1. Fe7GaAl4(10-10) surface [P-3m1], 7.0 Å thin film: hybrid DFT (HSE06) (remark: doubtful: the cells may differ in a second way, such as a distortion that only some of them made, so their differences needn't come from the stated change) net spin moment 1.56 μB per atom
2. UCuSb2(100) surface [P4/nmm], 6.4 Å thin film: DFT (r2SCAN) net spin moment 0.66 μB per atom
3. ferrous sulfate [Pmn2_1]: hybrid DFT (HSE06) (remark: not the ground state) net spin moment 0.67 μB per atom
4. PdNi3(11-20) surface [R-3m], 6.4 Å thin film: vdW-DF2 net spin moment 0.58 μB per atom
5. HfCoPt2(100) surface [I4/mmm], 7.8 Å thin film: hybrid DFT (HSE06) net spin moment 0.35 μB per atom
6. CoCuAl [P21/m]: vdW-DF-cx net spin moment 0.45 μB per atom
7. Rb2RuCl4Br2 [I4/mmm]: DFT (r2SCAN) net spin moment 0.22 μB per atom
8. AcCuTeO6 [P312], (11-20) surface, 5.2 Å film: DFT (r2SCAN) net spin moment 0.00 μB per atom
9. MnNi2(001) surface [I4_1/amd], 5.4 Å thin film: PBEsol+SOC net spin moment 1.50 μB per atom
10. FeCo4Pt [P6/mmm]: DFT (PBEsol) net spin moment 1.62 μB per atom
11. Ni2Co5Ru3 [Amm2]: DFT (r2SCAN) net spin moment 1.12 μB per atom
12. NiI3 [R-3]: DFT (LDA) net spin moment 0.25 μB per atom
13. VHf2S6 [P-31m]: rVV10 net spin moment 0.11 μB per atom
14. MnPSe4 [C2/m], two-dimensional crystal, layer count 1: r²SCAN+rVV10 net spin moment 0.40 μB per atom
15. La2Cr2CSi2(100) surface [I4/mmm], 7.9 Å thin film: hybrid DFT (HSE06) net spin moment 0.64 μB per atom
16. MoRhCo2(11-20) surface [P3m1], 4.0 Å thin film: DFT (LDA) net spin moment 0.95 μB per atom
17. LaPdMnGe2(100) surface [I-4m2], 4.2 Å thin film: hybrid DFT (HSE06) net spin moment 0.84 μB per atom
18. orthorhombic europium(III) fluoride(010) surface, 10.5 Å thin film: hybrid DFT (HSE06) net spin moment 1.50 μB per atom
19. Co4NiCu [P3m1], (11-20) surface, 3.7 Å film: DFT (PBEsol) net spin moment 1.35 μB per atom
20. Sc2CuS2Te2O14 [P-1]: DFT (r2SCAN) net spin moment 0.05 μB per atom
21. Mg3Sc4Rh [P4/mmm]: DFT (r2SCAN) (remark: doubtful) net spin moment 0.04 μB per atom
22. InMnF3 [Ama2]: DFT (r2SCAN) (remark: not the ground state) net spin moment 1.00 μB per atom
23. Ni3In [Pm-3m]: MS0 net spin moment 0.28 μB per atom
24. CrIr3 [P63/mmc]: LDA (VWN) net spin moment 0.08 μB per atom